First-principles data

[optB88-vdW] GaAlSb2O8 (space group Cm): ΔH_mix relative to GaSbO4 (C2/m) and AlSbO4 (C2/m) = 3.024 meV atom⁻¹